DFT results

Within r2SCAN, a Zn atom (bonded to 4 O; 2.03 Å from the defect) at an O vacancy (charge +2; the missing O was bonded to 2 In and 2 Zn; nearest metals Zn at 2.0 Å, In at 2.2 Å, Zn at 2.3 Å, In at 2.4 Å and In at 3.6 Å) in amorphous In-Zn oxide (In:Zn = 2:1) (remark: not checked against measurements; a learned potential made the glass; includes a lasting rearrangement of the glass; without the cell's charged background, about 0.2 eV higher per unit of positive charge; with the core hole its sign may differ) is found to have an initial-state chemical shift of the Zn 1s binding energy from its mean in the defect-free film of 0.28 eV and an initial-state contribution to the Zn 1s binding energy shift, referenced to the same atom with no defect present of 0.13 eV.

A Zn atom (bonded to 4 O; 2.79 Å from the defect) at interstitial H (charge +1; as a hydroxyl; nearest metals Zn at 2.4 Å, Zn at 2.5 Å, Zn at 2.6 Å, Zn at 2.7 Å and In at 2.7 Å) in amorphous ternary oxide containing indium and zinc in a mole ratio of 1 to 2 was studied in r2SCAN (remark: not checked against measurements; a learned potential made the glass; without the cell's charged background, about 0.2 eV higher per unit of positive charge; with the core hole its sign may differ), where its initial-state chemical shift of the Zn 1s binding energy from its mean in the defect-free film equals 0.27 eV and its initial-state contribution to the Zn 1s binding energy shift, referenced to the same atom with no defect present equals 0.18 eV.

Within r2SCAN, a Zn atom (bonded to 4 O; 3.50 Å from the defect) at interstitial H (charge -1; as H on metal; nearest metals Zn at 1.7 Å, Zn at 1.7 Å, Zn at 2.6 Å, Ga at 2.7 Å and Zn at 2.7 Å) in amorphous Ga-Zn oxide (Ga:Zn = 1:2) (remark: not checked against measurements; a learned potential made the glass; usually not the lowest form at this charge; without the cell's charged background, about 0.2 eV higher per unit of positive charge; with the core hole its sign may differ) is found to have an initial-state chemical shift of the Zn 1s binding energy from its mean in the defect-free film of -0.17 eV and an initial-state contribution to the Zn 1s binding energy shift, referenced to the same atom with no defect present of -0.10 eV.